Simulation summary

Within GGA-PBEsol, monoclinic SrCa3SiGe (space group Pm) is found to have a formation energy referenced to the Pmc21 phases of SrCa3Ge2 and SrCa3Si2 of 0.084 meV per atom.
Within PET-OMat-S (machine-learned potential), neutral W_Si (next to 2 Mo, 8 Si and 4 W) in tetragonal ordered W0.5Mo0.5Si (space group P4mm) (32 atoms per supercell, pure elements as reference) is found to have a ΔEf of 2.4 eV.